With r²SCAN, we obtain for tetragonal Ag$_{2}$HgSiO$_{4}$ (space group #82) a calculated E$_{g}$ of 0.00 eV.
Calculations on Lu2S3 (space group R-3m) with MS1 yield a hole effective mass (harmonic mean over directions) of 0.838 m_0.